Calculated properties

α-BeO, B-on-Be substitution complexed with a B-on-Be substitution, charge 0, atom: B with 3 O at 1.51 to 1.69 Å and 1 B at 1.73 Å, part of the defect by r2SCAN ΔSCF (remark: such values missed their lab check, which had only other elements) → ΔEB(B 1s) relative to B_Be (q = +1) -2.89 eV, initial-state B 1s binding-energy shift with respect to the B_Be defect with charge +1 -2.35 eV, final-state relaxation contribution to the B 1s BE shift (reference: B on the Be sublattice at charge +1) -0.54 eV